* Pr<sub>2</sub>Ni<sub>7</sub> (R-3m), hydrogen interstitial defect: r2SCAN (remark: 4f moments left out) binding energy of one added H atom 0.34 eV, volume that one added H atom takes up 3.5 Å³, change of the cell's net moment with one H atom added -0.51 μB
* InGaN<sub>2</sub> (Pmc2<sub>1</sub>), hydrogen interstitial defect: r2SCAN (remark: may include the filling of a band) binding energy of one added H atom -1.23 eV
* LaSb<sub>2</sub> (Cmce), hydrogen interstitial defect: r²SCAN+rVV10 binding energy of one added H atom -0.29 eV, volume that one added H atom takes up 4.1 Å³, change of the cell's net moment with one H atom added 0.00 μB
* Nb<sub>2</sub>AlB<sub>6</sub> (P6/mmm), hydrogen interstitial defect: r2SCAN binding energy of one added H atom -2.26 eV, volume that one added H atom takes up 4.3 Å³, change of the cell's net moment with one H atom added 0.00 μB